First-principles data

Ga vacancy near the Al2O3/In0.5Ga0.5As(001) (As-terminated) interface, In0.5Ga0.5As side of interface 2, 8.4 Å in, lower (001) face of In0.5Ga0.5As with As termination against Al2O3, 4 As first neighbours | DFT (r2SCAN) (remark: one site in one model; one charge is only metastable; the defect moves or rebonds away from this site; the same calculation in HSE06 missed its lab check) | trap energy ET − EV for the 0/-1 transition, with respect to the In0.5Ga0.5As valence band 0.21 eV
MoO2(C5H7O2)2 on the Mo(110) surface precovered with 14.3 Al per nm², 1.75 nm² cell, acac: acetylacetonate | rev-vdW-DF2 (remark: this method missed its lab check on clean surfaces) | surface binding energy of the adsorbate, Eb (negative if bound) -5.09 eV
cubic SrTiO3 (#221), Ag-for-Ti substitution (Ag_Ti) | DD-RSH-CAM | ZPL (e⁻ capture at q = -1) 2.50 eV | reorganisation energy λ for electron capture by a centre of charge -1 1.15 eV | mean phonon energy of the q → q − 1 electron-capture transition with q = -1 89 meV | HR factor S, lower limit (e⁻ capture, charge state -1) 12.9 | classical CC-diagram barrier to nonradiative electron trapping by a defect of charge -1 0.40 eV | peak photon energy emitted if electron capture by the -1 charge state is radiative 1.35 eV
Si, F–Pt defect pair (F_i–Pt_Si), total spin moment of 1 μB in the 0 charge state and 0 μB in the -1 charge state, with a metastable structure in the -1 charge state | DFT (r2SCAN) (remark: one charge would lose its carrier to a band; such energies were too low in their lab check) | vertical photoionization energy for electron emission from charge state -1 0.12 eV | vertical transition energy for radiative hole capture, initial charge state -1 0.66 eV
Ge adatom on Cu(111) | RPBE (remark: not checked against measurements) | energy of adsorption from the free atom (negative for stable adsorption) -3.056 eV
zincblende BN, O–C defect pair (O_N–C_N), charge +1, spin 1/2, about C1 symmetry, nucleus: C with 4 B at 1.53 to 1.72 Å, part of the defect and with the most spin | hybrid DFT (HSE06) | isotropic HFCC for ¹³C 10.9 MHz | dipolar ¹³C hyperfine coupling constant T (A∥ = a_iso + 2T) 42.1 MHz | net spin within the atom's Voronoi cell 0.357 electrons | s contribution to the site's PAW-sphere spin magnetisation 0.009 electrons | p-projected spin magnetization within the atom's PAW sphere 0.233 electrons
the transition state of the gas-phase protolysis W(OH)2Cl4 + H2O → W(OH)3Cl3 + HCl, singlet path | ωB97X-D3(BJ) | interatomic distance R(W-Cl) of the cleaving bond 2.79 Å | MBO(W–Cl) for the breaking bond 0.46 | interatomic distance R(H-O) of the cleaving bond 1.37 Å | MBO(H–O) for the breaking bond 0.22 | forming W–O bond length 2.02 Å | W–O Mayer bond order (forming bond) 0.86
amorphous In-Ga-Zn oxide (In:Ga:Zn = 1:3:6), In atom (neighbours O at 2.09, 2.10, 2.12, 2.17 and 2.24 Å; nearest metal Zn at 3.07 Å; 3.22 Å from the defect) at an O vacancy with one H 2.8 Å away (charge 0; as H on metal; the missing O was bonded to 2 In, 1 Ga and 1 Zn; the metals nearest to the vacant site are In at 1.2 Å, Zn at 1.9 Å, Ga at 2.5 Å, In at 3.2 Å and Zn at 3.4 Å) | LAK on r²SCAN geometries (remark: not checked against measurements; a learned potential made the glass; it may ionize in a larger cell; the isotropic part lacks core polarization; this form is never the stable one in HSE06) | isotropic ¹¹⁵In HFCC 55.7 MHz | smallest-magnitude principal value of the ¹¹⁵In hyperfine tensor 54.8 MHz | principal value of A(¹¹⁵In) with the second-largest magnitude 55.4 MHz | principal hyperfine parameter Aii of ¹¹⁵In (largest in magnitude) 56.9 MHz